Relaxed structures from a DFT study of the aqueous cleavage of the Ga-Sb bond of GaCl2(H2O)-SbH2 (a cluster model of GaSb) by acid hydrolysis with H3O⁺; 3 further explicit waters, hydrolysis

They can include metastable forms and fragments. Learned potentials proposed many of the starting structures.

An intermediate (2 Cl, 1 Ga, 13 H, 5 O and 1 Sb atoms, charge +1, singlet), relaxed in B3LYP-D4 in a continuum of water:
22
pbc="F F F"
O -0.527 1.618 0.334
Ga -1.035 -0.408 0.574
Cl -3.074 0.302 1.378
Cl -1.341 -2.677 0.771
Sb -1.941 -0.394 -2.133
O 1.222 1.533 -1.709
O 2.363 -1.028 2.03
O 0.854 -0.712 -0.213
O -0.158 -0.215 2.425
H 0.05 1.788 -0.456
H -1.305 2.193 0.246
H -0.972 -1.062 -3.352
H -3.377 -1.223 -2.478
H -2.312 1.073 -2.896
H 0.909 1.517 -2.628
H 2.031 2.07 -1.713
H 2.654 -1.913 2.303
H 3.095 -0.429 2.251
H 1.557 -0.85 0.47
H 1.16 0.015 -0.81
H -0.636 -0.662 3.144
H 0.784 -0.535 2.463
